First-principles data

When C12H12CoN8 [P21/c] is calculated with r2SCAN+rVV10 shifted to the HSE06 gap, the onset of direct absorption at 1 per μm is 3.55 eV, the calculated onset above band gap is 0.08 eV, the onset of direct absorption at 10 per μm is 4.73 eV, the direct absorption at 589 nm is 0.00 per μm and the efficiency of an ideal solar cell 0.5 μm thick by direct absorption is 0.9 %.